First-principles data

gas-phase reaction Si(CF3)Cl3 → SiCl3 + CF3; r2SCAN-D4//PBE0-D3(BJ); bond dissociation enthalpy, ΔH_298: 319.2 kJ mol⁻¹
non-crystalline In–Ga–Zn oxide with [In]:[Ga]:[Zn] = 2:3:1, In atom (bonded to 6 O; 3.37 Å from the defect) at interstitial H (charge +1; as a hydroxyl; nearest metals Ga at 2.4 Å, Ga at 2.7 Å, In at 2.7 Å, Zn at 2.8 Å and Ga at 2.9 Å); HSE06 on r2SCAN geometries (remark: such values missed their lab check, which had only other elements; a learned potential made the glass); ¹¹⁵In NQCC (C_Q): 114 MHz
wurtzite Al0.67Sc0.33N in which Mg replaces 8.33% of the cations and O replaces 8.33% of the anions, zero stress, single Al28Sc16Mg4N44O4 SQS, homogeneous polarization switching via the nonpolar h-BN-like phase; r2SCAN (remark: not checked against measurements); ΔEsw (switching barrier): 83.2 meV per formula unit; energy difference between the reversed and initial states at fixed dopant positions: 15.7 meV per formula unit
clean α-Al2O3(0001), Cl atom (bonded to Ta; Cl-Ta 2.44 Å) of intact adsorbed TaCl5, at a coverage of 0.73/nm²; r2SCAN+rVV10; height along the surface normal, measured from the adsorbate-free slab's topmost heavy atom: 4.1 Å